Calculated properties

Compound, System, Theory, Remark, Result
the reaction CH2CH* → CH2C* + H* on Cu(111), -, optB88-vdW//rev-vdW-DF2, not checked against measurements, "energy change of the surface reaction, each species adsorbed on its own 0.36 eV"
β-Si3N4(0001) with 6.0 OH and 6.0 NH per nm², "reaction O-H* + Hf(NMe2)4 → O-Hf(NMe2)3* + HNMe2 (Hf(NMe2)4 = tetrakis(dimethylamido)hafnium) at a full inhibitor layer of bis(dimethylamino)dimethylsilane (bound by SiMe2(NMe2)2 + H* → SiC4H12N* + C2H7N; 2.0 per nm²), 1.50 nm² cell", r2SCAN+rVV10, not checked against measurements; the separated products may be too high; the slab has a lower form, energy of the separated products relative to the separated reactants 0.81 eV
bare cobalt(0001), "reaction MoO2Cl2 → MoOCl2* + O* at a full inhibitor layer of aniline (bound by aniline → C6H6N* + ½ H2; 2.0 per nm²), less one molecule per cell,, lateral cell area: 1.47 nm²", rev-vdW-DF2//r2SCAN+rVV10, "not checked against measurements; the inhibitors move aside, over an unknown barrier", "reaction energy to the adsorbed products, relative to the separated reactants -1.95 eV"
otherwise Cl-covered Si(001)-(2×1) with SB steps (rebonded), "reaction CH3* + H* → CH4(g) (recombinative desorption) at two neighbouring rebonded atoms at a step's foot (Si-CH3 and Ge-H), 4.73 nm² slab cell", HSE06-D3(BJ)//r2SCAN+rVV10 with a CCSD(T) cluster correction, not checked against measurements, energy change of reaction up to the adsorbed products 1.81 eV
amorphous GeS2, "reaction Ge-S + H2O → Ge-OH + H-S of one molecule with one Ge-S bond, at one 2.15 Å bond picked for a low transition state, with the attacked Ge bonded to 3 S, and the leaving S to 2 Ge at an angle of 105° to the bond", rev-vdW-DF2 on r2SCAN+rVV10 geometries, the same calculation in r2SCAN+rVV10 missed its lab check on reaction energies; a learned potential made the glass; the attacked bond doesn't fully break, reaction energy relative to the gas-phase molecule and the pristine glass (negative = exothermic) -0.65 eV
cyclo[C(CHC)CHCCHCHCH]* + * → cyclo[C(CHC)CCCHCHCH]* + H* over Ru(10-11), -, rev-vdW-DF2, not checked against measurements, "energy change of the surface reaction, each species adsorbed on its own -0.19 eV"
SiH2OH* → SiH2* + OH* on Si-terminated Mo3Si(110), -, RPBE//rev-vdW-DF2, not checked against measurements, "energy change of the surface reaction, each species adsorbed on its own 0.12 eV"
the reaction NH3* → NH2* + H* on Ir(111) precovered with 13.6 F per nm², 1.03 nm² cell, r2SCAN+rVV10//rev-vdW-DF2, not checked against measurements, "energy change of the surface reaction, each species adsorbed on its own 1.46 eV"
"otherwise clean Si0.75Ge0.25(001)-2×1, strained to the lattice of Si (−1.0%)", "reaction Cl* + H* → HCl(g) (recombinative desorption) at the two atoms of one dimer (Ge-Cl and Ge-H), 2.36 nm² cell", RPBE//r2SCAN+rVV10, not checked against measurements; one random arrangement of the alloy, ΔE to the non-interacting products (reaction energy) 1.28 eV; energy change of reaction up to the adsorbed products 1.30 eV; E_des (product) -0.02 eV
elementary step Ta(NH3)Cl3* → Ta(NH2)Cl3* + H* on the N-terminated (10-11) surface of ε-phase TaN, -, RPBE//rev-vdW-DF2, this method puts whole depositions too far uphill, "energy change of the surface reaction, each species adsorbed on its own -1.15 eV"
NiAl(110) with 1.1 Cl per nm² on its terrace, "etch step *NiCl + *Cl → NiCl2(g) (the Ni is an adatom, and takes Cl from the terrace), 0.92 nm² cell", RPBE//r2SCAN+rVV10, not checked against measurements; a structure isn't fully relaxed, "ΔE to the adsorbed final state, prior to desorption -0.18 eV"
reaction NiCl2* + SiH3* → NiCl* + SiH3Cl* on the Si-terminated NiSi2(111) surface, -, r2SCAN+rVV10//rev-vdW-DF2, this method puts whole depositions too far uphill, "energy change of the surface reaction, each species adsorbed on its own -0.05 eV"